Calculated properties

compound; case; theory; remark; result
Mo(CH3NCH2)(N(CH3)2)3 adsorbed on Mo/Si-terminated tetragonal MoSi2(110); -; optB88-vdW//rev-vdW-DF2; the same calculation in rev-vdW-DF2 missed its lab check; formation energy (against Mo(s), CH4(g), NH3(g) and H2(g)) 4.95 eV
model 3 of an O vacancy near the interface of SiO2 on polar 4H-SiC faces; 3.2 Å into the amorphous SiO2 from interface 1, the Si face, (0001), of 4H-SiC against SiO2, at a site bonded to 2 Si, Fermi level at the VBM of 4H-SiC, against O2 molecules; HISS; "one site in one model; not checked against measurements"; "formation energy (charge +2) 5.47 eV; formation energy (charge +1) 6.54 eV; formation energy (charge 0) 6.15 eV; formation energy (charge -1) 12.24 eV; formation energy (charge -2) 16.37 eV"
one added water molecule (whole or as two hydroxyls) in amorphous In-Zn oxide (In:Zn = 1:3); at a site beside a void where it rests at charge 0 as two hydroxyls, with O bonded to Zn at 2.00 Å, In at 2.14 Å, Zn at 2.15 Å, and O bonded to Zn at 1.94 Å, Zn at 2.02 Å, Zn at 2.10 Å, Fermi level at the conduction band minimum, against water vapour; DD-PBE0; "a learned potential made the glass; not checked against measurements, and a related check on crystals missed; without dispersion; one site in one model"; formation energy (charge 0) -1.20 eV
Al(CH3)Cl adsorbed on Al/Cu-terminated η2-CuAl(001) (axes b < c < a); -; optB88-vdW//rev-vdW-DF2; the same calculation in rev-vdW-DF2 missed its lab check; formation energy (against Al(s), CH4(g), HCl(g) and H2(g)) -1.83 eV
CH on Si-terminated NbSi2(10-12) with 3.9 preadsorbed Si atoms per nm²; 1.53 nm² cell; rev-vdW-DF2; "this method missed its lab check on clean surfaces; the surface itself rearranges; an adsorbed state may be short-lived; the search may have missed a lower arrangement of the layer"; "formation energy (against CH4(g) and H2(g)) 0.87 eV; change in adsorption energy from the clean surface (positive if weaker) 0.14 eV"
O vacancy near the interface of Hf0.5Zr0.5O2/SiO2 on Si(001); 0.6 Å into the amorphous SiO2 from interface 2, the first interface of SiO2 with Hf0.5Zr0.5O2, at a site bonded to 2 Si, Fermi level at the VBM of Si, against O2 molecules; HSE; "one site in one model; the carrier is trapped on other atoms nearby; not converged with the cell's size; not checked against measurements"; formation energy (charge +1) 6.94 eV
CoCl adsorbed on Co/Si-terminated CoSi(100) precovered with 8.5 Cl per nm²; 1.17 nm² cell; optB88-vdW//rev-vdW-DF2; "the same calculation in rev-vdW-DF2 missed its lab check on clean surfaces; the surface itself rearranges; the layer rearranges into a higher form than its reference, and a lower one may exist; an adsorbed state may be short-lived"; "formation energy (against Co(s), HCl(g) and H2(g)) 0.80 eV; change in adsorption energy from the clean surface (positive if weaker) 1.71 eV"
interstitial B near the interface of HfO2/SiO2 on Si(001) (model 2); 0.0 Å into the amorphous SiO2 from interface 3, the second interface of SiO2 with HfO2, bonded to 2 O at charge +3, bonded to 2 Hf + 1 O at charge -1, Fermi level at the VBM of Si, against α-rhombohedral B; HISS; "one site in one model; not converged with the cell's size; its depth differs with its charge; not checked against measurements"; formation energy (charge +2) 1.34 eV
O interstitial near the amorphous HfO2/amorphous InGa3Zn2O8 interface; 6.3 Å into the amorphous InGa3Zn2O8 from interface 1, bonded to 1 Ga + 1 O at charge +1, bonded to 1 Ga + 1 In + 2 Zn at charge -2, Fermi level at the VBM of amorphous InGa3Zn2O8, against O2 molecules; r²SCAN; "one site in one model; includes a wider rearrangement of the stack; the defect moves or rebonds away from this site; not converged with the cell's size; its depth differs with its charge; not checked against measurements"; formation energy (charge -1) 2.16 eV
an O vacancy near the interface of amorphous HfO2 on amorphous In2O3; 4.1 Å into the amorphous HfO2 from interface 1, at a site bonded to 4 Hf, Fermi level at the VBM of amorphous In2O3, against O2 molecules; r²SCAN; "one site in one model; the defect moves or rebonds away from this site; a lower structure may be missing; not checked against measurements"; formation energy (charge +2) -0.32 eV
COOH adsorbed on the (111) face of rhodium with an existing adlayer of 1.9 EtCp/nm²; 1.57 nm² cell; optB88-vdW//rev-vdW-DF2; the same calculation in rev-vdW-DF2 missed its lab check on clean surfaces; formation energy (against H2O(g), CH4(g) and H2(g)) 1.01 eV
AlH(CH3) on Al/Ni-terminated NiAl(110) with preadsorbed Cp (2.4 nm⁻²); 1.64 nm² cell; r2SCAN+rVV10//rev-vdW-DF2; "the same calculation in rev-vdW-DF2 missed its lab check on clean surfaces; the search may have missed a lower arrangement of the layer"; formation energy (against Al(s) and CH4(g)) -0.67 eV
an N vacancy near the interface of Al2O3 on Al0.25Ga0.75N(0001); 6.1 Å into the Al0.25Ga0.75N from interface 2, the N face, (000-1), of Al0.25Ga0.75N against Al2O3, at a site bonded to 4 Ga, Fermi level at the VBM of Al0.25Ga0.75N, against N2 molecules; HSE; "one site in one model; not checked against measurements"; "formation energy (charge +2) -0.24 eV; formation energy (charge +1) 0.74 eV; formation energy (charge 0) 4.14 eV; formation energy (charge -1) 7.49 eV"
a Si vacancy near the interface of Si4O5N2 on Si(001); 5.1 Å into the Si from interface 1, at a site bonded to 4 Si, Fermi level at the VBM of Si, against Si; HISS; "one site in one model; not checked against measurements"; "formation energy (charge -1) 4.38 eV; formation energy (charge -2) 5.97 eV"
interstitial H near the interface of HfO2 on In-terminated InP(001); 0.5 Å into the amorphous HfO2 from interface 2, the lower cation-terminated (001) face of InP against HfO2, bonded to 1 H at charge +1, bonded to 1 Hf + 1 In at charge -1, Fermi level at the VBM of InP, against H2 molecules; HISS; "one site in one model; not checked against measurements"; formation energy (charge -1) 2.03 eV
Al vacancy near the SiO2/Al0.25Ga0.75N interface, polar faces of Al0.25Ga0.75N; 3.1 Å into the Al0.25Ga0.75N from interface 1, the metal face, (0001), of Al0.25Ga0.75N against SiO2, at a site bonded to 4 N, Fermi level at the VBM of Al0.25Ga0.75N, against fcc Al; HSE; "one site in one model; the defect moves or rebonds away from this site; a hybrid's energy for a metal is a doubtful reference; not checked against measurements"; formation energy (charge +2) 7.64 eV
low-density a-InGaZnO4 (5.53 g/cm³) with interstitial O; at a site where it rests at charge 0 as a peroxide ion, with O bonded to Zn at 1.89 Å, In at 2.10 Å, and O bonded to Ga at 1.88 Å, Zn at 2.13 Å, Fermi level at the conduction band minimum, against ½O2; DD-PBE0; "a learned potential made the glass; not checked against measurements, and a related check on crystals missed; one site in one model"; formation energy (charge -2) -2.01 eV
Mo(C6H6) on Si-terminated Mo3Si(110) with 17.7 preadsorbed Si atoms per nm²; 1.35 nm² cell; r2SCAN+rVV10//rev-vdW-DF2; "the same calculation in rev-vdW-DF2 missed its lab check on clean surfaces; the search may have missed a lower arrangement of the layer"; "formation energy (against Mo(s), CH4(g) and H2(g)) 5.85 eV; change in adsorption energy from the clean surface (positive if weaker) -0.15 eV"
O interstitial near the amorphous Al2O3/amorphous InGaZnO4 interface; 6.0 Å into the amorphous InGaZnO4 from interface 2, bonded to 2 O at charge +2, bonded to 1 Ga + 3 In + 1 Zn at charge -2, Fermi level at the VBM of amorphous InGaZnO4, against O2 molecules; r²SCAN; "one site in one model; the defect moves or rebonds away from this site; not checked against measurements"; formation energy (charge 0) 0.92 eV
CH3CHCH3 on the Al-terminated (10-11) surface of Ni2Al3; -; rev-vdW-DF2; this method missed its lab check; formation energy (against CH4(g) and H2(g)) 1.05 eV
interstitial F in a non-crystalline In-Ga-Zn mixed oxide (In:Ga:Zn = 1:1:2 by moles of metal); at a site where it rests at charge -1 as a fluoride ion, with F bonded to In at 2.14 Å, In at 2.22 Å, In at 2.36 Å, Zn at 2.42 Å, Fermi level at the conduction band minimum, against ½F2; DD-PBE0; "a learned potential made the glass; not checked against measurements; one site in one model"; formation energy (charge -1) -3.13 eV
O atom adsorbed on the mixed Al/Rh-terminated RhAl(110) surface with 8.9 O/nm² preadsorbed; 1.01 nm² cell; r2SCAN+rVV10//rev-vdW-DF2; "the same calculation in rev-vdW-DF2 missed its lab check on clean surfaces; the surface itself rearranges; the layer rearranges into a higher form than its reference, and a lower one may exist; may include a further rebuilding of the surface"; "formation energy (against H2O(g) and H2(g)) -0.30 eV; change in adsorption energy from the clean surface (positive if weaker) 0.29 eV"
NiCl adsorbed on Ni-terminated δ-Ni2Si(100) (axes b < a < c) precovered with 22.9 Ni per nm²; 1.05 nm² cell; RPBE//rev-vdW-DF2; the same calculation in rev-vdW-DF2 missed its lab check on clean surfaces; "formation energy (against Ni(s), HCl(g) and H2(g)) -1.09 eV; change in adsorption energy from the clean surface (positive if weaker) -0.06 eV"
N_O defect near the interface between amorphous Al2O3 and the amorphous InGa3Zn2O8 beneath it; 0.2 Å into the amorphous InGa3Zn2O8 from interface 1, at a site bonded to 1 Al + 1 Ga + 1 Zn, Fermi level at the VBM of amorphous InGa3Zn2O8, against N2 molecules and O2 molecules; HISS; "one site in one model; a nearby site is lower; a lower state of another sort isn't counted; includes a wider rearrangement of the stack; not converged with the cell's size; not checked against measurements"; formation energy (charge +3) -3.17 eV